Simulation summary

compound  system  theory  remark  segregation energy from the sixth atomic layer to the second atomic layer (a threefold site) (negative if favourable) [eV]  segregation energy from the sixth atomic layer to the fourth atomic layer (negative if favourable) [eV]
bare A face of GaAs(111) reconstructed with 2×2 periodicity  neutral Se atom on As's site, 1.66 nm² cell  RPBE//r²SCAN+rVV10  r2SCAN+rVV10 missed its lab check; may include the trapping of the dopant's carrier  -0.46  -0.10